Formula, Symmetry, Case, Method, Result
NdPS, Pnma, at 300 K, r²SCAN, median group velocity of heat-carrying phonons along the direction of highest thermal conductivity 2.0 km/s; median phonon scattering time for heat-carrying modes in the direction of best heat conduction 12 ps
CuAu-ordered Ga2AsP, -, -, r²SCAN, maximum phonon wavenumber 374 cm^-1; highest long-wavelength LO phonon frequency ωLO 371 cm^-1; arithmetic mean of the phonon frequencies 215 cm^-1; Debye temperature from the mean phonon frequency 413 K; max. phononic bandgap width 44 cm^-1; vibrational energy at 0 K 40.1 meV/atom